Simulation summary

- a-InGaZnO (In:Ga:Zn = 2:1:3), In atom (bonded to 5 O; 2.61 Å from the defect) at an O vacancy holding two H (charge +2; as one H on metal and a hydroxyl; the missing O was bonded to 1 In and 3 Zn; nearest metals Zn at 1.7 Å, Zn at 2.2 Å, Zn at 2.2 Å, In at 2.5 Å and Zn at 3.0 Å): LAK on r²SCAN geometries (remark: such values missed their lab check, which had only other elements; a learned potential made the glass) indium-115 quadrupolar coupling C_Q -219 MHz
- amorphous In-Ga oxide (In:Ga = 3:1), In atom (bonded to 5 O; 3.72 Å from the defect) at an O vacancy holding two H (charge +2; as one H on metal and a hydroxyl; the missing O was bonded to 3 In; nearest metals In at 1.8 Å, In at 2.2 Å, In at 2.3 Å, In at 3.7 Å and In at 3.7 Å): LAK on r²SCAN geometries (remark: such values missed their lab check, which had only other elements; a learned potential made the glass) indium-115 quadrupolar coupling C_Q 127 MHz
- amorphous InGaZnO4 with a low mass density of 4.75 g cm⁻³, In atom (bonded to 5 O at 2.08 to 2.22 Å), pristine, quenched model 4: r²SCAN with semicore states (remark: such values missed their lab check, which had only other elements; a learned potential made the glass) indium-115 quadrupolar coupling C_Q -291 MHz
- a-InGaZnO (In:Ga:Zn = 3:1:2), In atom (bonded to 4 O and 1 H; to 5 O without the defect; 2.02 Å from the defect) at an O vacancy holding one H (charge +1; as H on metal; the missing O was bonded to 3 In and 1 Zn; nearest metals Zn at 1.8 Å, In at 2.1 Å, In at 2.5 Å, In at 2.6 Å and Zn at 3.6 Å): LAK on r²SCAN geometries (remark: such values missed their lab check, which had only other elements; a learned potential made the glass) indium-115 quadrupolar coupling C_Q 138 MHz
- a-InGaZnO (In:Ga:Zn = 10:1:1), In atom (bonded to 5 O; 3.24 Å from the defect) at an O vacancy holding two H (charge +2; as one H on metal and a hydroxyl; the missing O was bonded to 4 In; nearest metals In at 2.1 Å, In at 2.2 Å, In at 2.3 Å, In at 2.3 Å and In at 3.4 Å): r2SCAN (remark: such values missed their lab check, which had only other elements; a learned potential made the glass; the sign means little, as η is near 1) indium-115 quadrupolar coupling C_Q 192 MHz, quadrupolar asymmetry 0.93
- amorphous In-Ga-Zn oxide (In:Ga:Zn = 2:3:1), In atom (bonded to 6 O; 3.88 Å from the defect) at an O vacancy (charge +2; the missing O was bonded to 2 Ga and 1 Zn; nearest metals Zn at 1.6 Å, Ga at 2.4 Å, Ga at 2.7 Å, Zn at 3.5 Å and Ga at 3.5 Å): HSE06 on r²SCAN geometries (remark: such values missed their lab check, which had only other elements; a learned potential made the glass) indium-115 quadrupolar coupling C_Q -241 MHz
- a-In-Ga-O (cation ratio In:Ga = 2:1), In atom (bonded to 6 O; 3.93 Å from the defect) at an O vacancy (charge +2; the missing O was bonded to 2 In and 2 Ga; nearest metals Ga at 2.2 Å, In at 2.6 Å, In at 2.7 Å, Ga at 2.7 Å and Ga at 3.4 Å): HSE06 on r²SCAN geometries (remark: such values missed their lab check, which had only other elements; a learned potential made the glass) indium-115 quadrupolar coupling C_Q 203 MHz
- amorphous In-Ga-Zn oxide (In:Ga:Zn = 1:3:2), In atom (with a share of the trapped electrons; neighbours O at 2.12, 2.15, 2.20 and 2.25 Å; nearest metal Ga at 2.64 Å; 2.21 Å from the defect) at an O vacancy (charge 0; the missing O was bonded to 3 In and 1 Ga; nearest metals Ga at 1.7 Å, In at 2.2 Å, In at 2.5 Å, In at 2.6 Å and Zn at 3.1 Å): LAK on r²SCAN geometries (remark: such values missed their lab check, which had only other elements; a learned potential made the glass) indium-115 quadrupolar coupling C_Q 227 MHz, quadrupolar asymmetry 0.10